Computed values

C on N's site next to a vacancy of O in Si2N2O (space group Cmc21) (charge 0, spin 1/2, about C1 symmetry, nucleus: Si with 3 N at 1.74 to 1.76 Å, 3.9 Å from the atom with the most spin) was studied in r2SCAN on HSE06 geometries, where its spin density integrated over the atom's Voronoi cell equals 0.023 electrons.
Within r2SCAN on HSE06 geometries, P on Si's site next to interstitial C in 4H-SiC (space group P63mc) (4H polytype, charge +1, spin 1, on the hexagonal site of Si, about Cs symmetry, nucleus: C with 1 C at 1.36 Å and 2 Si at 1.79 Å, part of the defect and with the most spin) is found to have a spin density integrated over the atom's Voronoi cell of 0.698 electrons.
Interstitial calcium (Ca_i) in diamond cubic silicon (space group Fd-3m) (charge +1, spin 1/2, about C3v symmetry, nucleus: Si with 4 Si at 2.34 to 2.49 Å and 1 Ca at 2.81 Å, 2.81 Å from the atom with the most spin, mean of 3 alike) was studied in hybrid DFT (HSE06) (remark: probably depends on the cell's size), where its spin density integrated over the atom's Voronoi cell equals 0.023 electrons, its PAW-sphere p spin population of the atom equals 0.002 electrons and its d-orbital spin population in the atom's PAW sphere equals 0.002 electrons.
Within DD-PBE0 on HSE06 geometries, the nitrogen-nitrogen pair (NO–NO) in quartz (silica) (space group P3_221) (charge +1, spin 1/2, about C1 symmetry, nucleus: Si with 3 O at 1.59 to 1.62 Å and 1 N at 1.85 Å, 2.79 Å from the atom with the most spin) is found to have a spin density integrated over the atom's Voronoi cell of 0.002 electrons.
Interstitial iron (Fe_i) in monoclinic hafnia (charge +2, spin 2, about Ci symmetry, nucleus: Hf with 7 O at 2.04 to 2.24 Å and 1 Fe at 2.54 Å, 2.54 Å from the atom with the most spin, mean of 2 alike) was studied in r2SCAN on HSE06 geometries, where its spin density integrated over the atom's Voronoi cell equals -0.028 electrons.
A tin-site vacancy (VSn) in cassiterite (tin dioxide) (charge -1, spin 1/2, about C1 symmetry, nucleus: Sn with 6 O at 2.01 to 2.39 Å, 2.39 Å from the atom with the most spin) was studied in DD-PBE0 on HSE06 geometries (remark: the state is in doubt), where its spin density integrated over the atom's Voronoi cell equals -0.002 electrons.
Within r2SCAN on HSE06 geometries, antisite silicon on the nitrogen sublattice (SiN) in β-silicon nitride (charge +2, spin 1/2, on the N site with 3 Si at a mean 1.73 Å, about C1 symmetry, nucleus: Si with 3 N at 1.69 to 1.72 Å and 1 Si at 2.21 Å, 2.21 Å from the atom with the most spin) is found to have a spin density integrated over the atom's Voronoi cell of 0.026 electrons.
The vacancy-vacancy pair (VP–VGa) in zincblende gallium phosphide (space group F-43m) (charge +2, spin 1, about Cs symmetry, nucleus: P with 4 Ga at 2.36 to 2.37 Å, 3.89 Å from the atom with the most spin, mean of 2 alike) was studied in hybrid DFT (HSE06), where its spin density integrated over the atom's Voronoi cell equals 0.039 electrons, its spin-up minus spin-down s occupation in the atom's PAW sphere equals 0.002 electrons and its PAW-sphere p spin population of the atom equals 0.023 electrons.
Within PBEsol on HSE06 geometries, a cobalt substitutional on indium (CoIn) in cubic indium(III) oxide (charge 0, spin 2, on the In site with 6 O at a mean 2.18 Å, about S6 symmetry, nucleus: Co with 6 O at 2.06 to 2.08 Å, part of the defect and with the most spin) is found to have a spin density integrated over the atom's Voronoi cell of 2.970 electrons.
Within r2SCAN on HSE06 geometries, a vacancy of Ge next to a vacancy of Si in zinc-blende SiGe (space group F-43m) (an ordered alloy, charge +1, spin 1/2, about Cs symmetry, nucleus: Si with 3 Ge at 2.39 to 2.40 Å, with the most spin) is found to have a spin density integrated over the atom's Voronoi cell of 0.424 electrons.